First-principles data

Within PET-OMat-S (machine-learned potential), Sr2Ca4SeTe5 [C2/m] (+1% uniaxial strain along [010]) is found to have an energy relative to the unstrained cell of 0.545 meV/atom and a uniaxial stress, positive in tension of 0.513 GPa. Within CAM-B3LYP, Sn4SO7 [R3] is found to have a reflectance at 589 nm of 11.84 %, a refractive index at 589 nm of 2.050, an extinction coefficient at 589 nm of 0.000, a refractive index at 193 nm of 2.344 and an extinction coefficient at 193 nm of 0.261. Within HSEsol, K2NaGeOF5 [I4mm] is found to have a calculated smallest direct gap of 5.260 eV. PuRhAl [P-62m] was studied in optB88-vdW (remark: not the ground state), where its density of states within about 0.2 eV of the Fermi level equals 2.537 states/eV per atom, its spin polarisation near the Fermi level equals 69.09 % and its largest spin moment on one atom equals 4.981 μB.